DFT results

crystal	theory	remark	result
single Mg adatom at a type-A step edge (square microfacet) of Pd(111)	transition-state theory on r2SCAN+rVV10 with PBEsol's prefactor	this method missed its lab check on barriers; the slab's magnetism may be an artefact	per-path rate constant for adatom hopping on the terrace at 25 °C 1.4e+11 s⁻¹
a single Cr adatom at an A step (with a square microfacet) of Pt(111)	transition-state theory on r2SCAN+rVV10 with PBEsol's prefactor	this method missed its lab check on barriers; the slab's magnetism may be an artefact	per-path rate constant for adatom hopping on the terrace at 25 °C 9e+09 s⁻¹; per-path rate constant for adatom hopping on the terrace at 100 °C 2.8e+10 s⁻¹; per-path rate constant for adatom hopping on the terrace at 250 °C 1e+11 s⁻¹